HSE06 predicts that Sr2NbMoO6 [#87] has a net magnetic moment of 0.00 μB/atom.
r2SCAN+U+rVV10 gives Sr2Mn2NCl5 [#113] a net magnetic moment of 0.00 μB/atom.
r2SCAN+rVV10 gives NbP2Se7 [#167] a net magnetic moment of 0.00 μB/atom.
r2SCAN gives CoNi5 [#189] a net magnetic moment of 0.92 μB/atom.
r2SCAN+rVV10 gives IrCdIn [C2/c] a net magnetic moment of 0.00 μB/atom.
r2SCAN predicts that MnRuCu3As [Pm] (remark: the magnetic order is undecided) has a net magnetic moment of 0.69 μB/atom.
r2SCAN gives Mn3Ru3GaGe [P-6m2] a net magnetic moment of 0.00 μB/atom.
r2SCAN predicts that Y3Ge [Cmcm] has a net magnetic moment of 0.00 μB/atom.